DFT results

According to DFT-r2SCAN, Li$_{2}$AgVSe$_{4}$ in I-4 has a distance to the next valence band of 0.14 eV.
According to DFT-r2SCAN, Y$_{2}$MnPt$_{3}$Ge$_{4}$ in P-4m2 has a log moment slope with log volume of 0.62 and a hydrostatic bulk modulus of 128 GPa.
According to DFT-r2SCAN, La$_{3}$RhPd$_{2}$Sn$_{3}$ in P-62m has a field gradient Vzz (La) of 6.51 ×10²¹ V/m², a field gradient's asymmetry (La) of 0.36, a quadrupole coupling size (La) of 32.4 MHz, a highest NQR line (La) of 6.85 MHz, a field gradient Vzz (Rh) of 3.04 ×10²¹ V/m² and a field gradient's asymmetry (Rh) of 0.00.
According to r2SCAN+rVV10, La$_{2}$RhAs$_{2}$ in P6$_{3}$/mmc has a states at the Fermi level of 0.68 per eV per atom.